Task: estimate the r2SCAN result for Ti8Ta5N15 [#2].
Answer: bulk modulus 285 GPa

Task: estimate the PBEsol result for TiW6Re3 [#123].
Answer: rigidity modulus 154 GPa and Young's modulus 398 GPa

Task: estimate the r2SCAN result for Lu2WO6 [#13].
Answer: phononic thermal conductivity κph parallel to the crystallographic a axis at room temperature from the BTE at the r2SCAN level 4.88 W/(m·K), b-axis lattice thermal conductivity at room temperature from the Boltzmann transport equation with r2SCAN 5.72 W/(m·K), lattice thermal conductivity κL in the c direction at room temperature from the phonon BTE with the r2SCAN functional 4.91 W/(m·K), phonon mean free path at 50% cumulative lattice thermal conductivity at room temperature (BTE, r2SCAN) 51.2 nm, κL (avg., isotopically pure, 300 K, r2SCAN-BTE) 5.10 W/(m·K) and r2SCAN BTE 4ph share of heat-carrying phonon scattering at room temperature 4.0 %

Task: estimate the PBEsol result for CsLiSi2Te3 [#146].
Answer: crystal density 4.04 g/cm^3 and decomposition energy ΔEd (compound minus competing phases) 250 meV per atom